First-principles data

Ba4GaTaO8 in Cmmm
functional: DFT-r2SCAN
bulk over shear modulus: 2.13
longitudinal sound speed: 4.97 km/s
transverse sound speed: 2.67 km/s
mean sound speed: 2.98 km/s
Debye temperature: 354 K
minimum lattice thermal conductivity: 0.92 W/(m K)

monoclinic Sr3Pt4In2 in #12
functional: DFT-r2SCAN
remark: metallic, and in good metals electrons carry most of the heat
bulk over shear modulus: 2.76
longitudinal sound speed: 3.39 km/s
transverse sound speed: 1.67 km/s
mean sound speed: 1.88 km/s
Debye temperature: 192 K
minimum lattice thermal conductivity: 0.44 W/(m K)

GdCo2B2C in I4/mmm
functional: DFT-r2SCAN
remark: metallic, and in good metals electrons carry most of the heat
bulk over shear modulus: 2.16
longitudinal sound speed: 6.18 km/s
transverse sound speed: 3.30 km/s
mean sound speed: 3.69 km/s
Debye temperature: 496 K
minimum lattice thermal conductivity: 1.4 W/(m K)

orthorhombic BaNiF5 in #19
functional: r2SCAN+U
bulk over shear modulus: 2.06
longitudinal sound speed: 4.22 km/s
transverse sound speed: 2.29 km/s
mean sound speed: 2.55 km/s
Debye temperature: 319 K
minimum lattice thermal conductivity: 0.86 W/(m K)

monoclinic Sr2ZrF8 in #12
functional: DFT-r2SCAN
bulk over shear modulus: 1.90
longitudinal sound speed: 4.73 km/s
transverse sound speed: 2.63 km/s
mean sound speed: 2.93 km/s
Debye temperature: 367 K
minimum lattice thermal conductivity: 0.99 W/(m K)

monoclinic NdGeBO5 in #14
functional: DFT-r2SCAN
bulk over shear modulus: 2.03
longitudinal sound speed: 6.54 km/s
transverse sound speed: 3.57 km/s
mean sound speed: 3.98 km/s
Debye temperature: 519 K
minimum lattice thermal conductivity: 1.5 W/(m K)

RhIr2Pt in R3m
functional: DFT-r2SCAN
remark: metallic, and in good metals electrons carry most of the heat
bulk over shear modulus: 1.99
longitudinal sound speed: 5.22 km/s
transverse sound speed: 2.86 km/s
mean sound speed: 3.19 km/s
Debye temperature: 391 K
minimum lattice thermal conductivity: 1.0 W/(m K)

YCu9Ag2 in R-3m
functional: DFT-r2SCAN
remark: metallic, and in good metals electrons carry most of the heat
bulk over shear modulus: 2.75
longitudinal sound speed: 4.66 km/s
transverse sound speed: 2.31 km/s
mean sound speed: 2.59 km/s
Debye temperature: 320 K
minimum lattice thermal conductivity: 0.89 W/(m K)